{"formula": "amorphous HfO2 on monolayer WS2", "case": "O atom (bonded to 3 Hf at 1.99 to 2.12 Å; 3.9 Å from the defect's centre; 3.3 Å into the amorphous HfO2 from the interface) at an O vacancy (charge +2; 2.1 Å into the amorphous HfO2 from the interface) in a stack", "xc": "HSE06 on HSE06+D3(BJ) geometries", "remark": "one small model of the interface; includes a wider rearrangement of the stack", "net charge on O from ground-state IAO population analysis [e]": -0.75}
{"formula": "SiO₂/Si(001) interface", "case": "O atom (bonded to 2 Si at 1.61 to 1.62 Å with an angle of 138°; 3.8 Å from the defect's centre; 0.3 Å into the Si from the interface) at C on Si's site with added H (charge 0; spin moment 1 μB; 3.7 Å into the Si from the interface) in a stack", "xc": "hybrid DFT (HSE06)", "remark": "one small model of the interface", "net charge on O from ground-state IAO population analysis [e]": -0.93}
{"formula": "HfO₂/SiO₂/Si(110)", "case": "O atom (bonded to 3 Hf at 1.97 to 2.66 Å; 2.8 Å from the defect's centre; 2.5 Å into the amorphous HfO2 from the SiO2/HfO2 interface nearest the channel's upper face) at an O vacancy (charge 0; 2.9 Å into the amorphous HfO2 from the SiO2/HfO2 interface nearest the channel's upper face) in a stack", "xc": "hybrid DFT (HSE06)", "remark": "one small model of the interface", "net charge on O from ground-state IAO population analysis [e]": -0.78}